Calculated properties

## oxidation of the Si–Ge bond in SiH(OH)2-GeH3 (a cluster model of SiGe) by aqueous H2O2 in the presence of HF, 3 extra waters included explicitly, relative to the preassociated etchant at 1 M, multistep oxidation path
B3LYP-D4/C-PCM results
remark: this method missed its lab check; ωB97M-V's barriers for Ge and SiGe are far above those from measured etch rates
ΔG at 25 °C from the lower to the upper of the two points defining the ωB97M-V barrier: 68.6 kJ/mol

## aqueous cleavage of the Si-O bond of SiF-O at a corner of the prism Si6O9, on the edge between its two triangles, whose other corners bear H (a cluster model of SiO2) by HF with H3O⁺, with 3 extra water molecules treated explicitly, 1 mol L⁻¹ preassembled etchant, via an associative pathway
B3LYP-D4/C-PCM results
remark: this method missed its lab check
ΔG at 25 °C from the lower to the upper of the two points defining the ωB97M-V barrier: 62.9 kJ/mol